Calculated properties

1. In₃GaS₄ in Pm, monoclinic: GGA-PBEsol compression modulus 34 GPa
2. ScTl₂InCl₆ in R3, rhombohedral: MACE-MPA-0 (machine-learned potential) compression modulus 15 GPa
3. HfTi₃Ga₂ in P3̄m1, trigonal: MACE-MPA-0 (machine-learned potential) compression modulus 129 GPa
4. Ti₄ZnInN₂ in P6̄m2, hexagonal: GGA-PBEsol compression modulus 149 GPa
5. Mg2Cd2ZnS5 in Cm: GGA-PBEsol compression modulus 62 GPa
6. Pd₅AuAg₂ in P2/m, monoclinic: PET-OMat-S (machine-learned potential) compression modulus 141 GPa
7. RhPtZnCd in Pmmm: HSE compression modulus 164 GPa
8. HfRu₂TiO₈ in Cmmm, orthorhombic: PET-OMAD-S (machine-learned potential) compression modulus 233 GPa